First-principles data

1. LaPtGa5 (space group P4/mmm): r2SCAN G-modulus 47.6 GPa, tensile modulus 120 GPa, Poisson's ratio σ 0.26, theoretical density 8.18 g/cc, bulk modulus B 84.8 GPa, universal anisotropy factor A_U 0.20
2. orthorhombic NiSiTe (space group Pca21): r2SCAN Re ε_r at 633 nm wavelength 18, imaginary permittivity ε″ at 633 nm 37
3. monoclinic LiUO5B (space group P21/c): r2SCAN average Bader volume per Li atom 3.3 Å³, average Bader volume per U atom 14.2 Å³, average Bader volume per B atom 1.5 Å³, average Bader volume per O atom 16.3 Å³
4. monoclinic strontium tungsten oxide (Sr3W2O9) (space group C2/c): r2SCAN shifted to the HSE06 gap refractive index along c* at a wavelength of 589 nm 2.10, refractive index along the b axis at 589 nm 2.18, a-axis refractive index at 589 nm 2.21